- a rearranged form of amorphous SiO2 with free OH, after adsorbing 5.5 HF per nm², 1.45 nm² cell: r2SCAN+rVV10 (remark: a rebuilt layer, which a real surface needn't reach; one patch of a glass that a learned potential made) lowest unoccupied level of the slab's upper half (relative to vacuum) -2.40 eV
- initially clean amorphous InGaZnO4 with 3.4 O atoms per nm² each replaced by 2 F, 1.16 nm² surface cell: HSE06//r2SCAN+rVV10 (remark: a rebuilt layer, which a real surface needn't reach; one patch of a glass that a learned potential made) lowest unoccupied level of the slab's upper half (relative to vacuum) -5.69 eV
- otherwise bare amorphous Al2O3 slab carrying 7.2 adsorbed HCl per nm², 1.11 nm² surface cell: HSE06//r2SCAN+rVV10 (remark: a rebuilt layer, which a real surface needn't reach; one patch of a glass that a learned potential made) lowest unoccupied level of the slab's upper half (relative to vacuum) -2.96 eV